First-principles data

inverse Heusler RhFe₂Si / r2SCAN meta-GGA (remark: metallic, and in good metals electrons carry most of the heat) / K/G: 2.90 / P-wave velocity VP: 6.24 km s⁻¹ / shear-wave speed cs: 3.03 km s⁻¹ / Debye-averaged speed of sound: 3.41 km s⁻¹ / Debye temperature TD: 443 K / minimum lattice thermal conductivity κ_min: 1.3 W/m·K
Al₉Ba₅ (space group R3̄m) / r2SCAN meta-GGA / formation enthalpy: -0.3 eV/atom
InPb₂KBr₆ (space group R3) / r2SCAN+rVV10 / zz component of the K electric-field-gradient tensor in its principal axis system: 0.83 ×10²¹ V/m² / asymmetry parameter of the electric field gradient at K: 0.00 / size of the K NMR quadrupolar coupling CQ: 1.21 MHz / frequency of the uppermost K NQR line: 0.604 MHz / zz component of the In electric-field-gradient tensor in its principal axis system: 0.84 ×10²¹ V/m² / asymmetry parameter of the electric field gradient at In: 0.00
CuSe₂O₄As₂F₁₂ (space group C2) / r2SCAN meta-GGA / B0: 18 GPa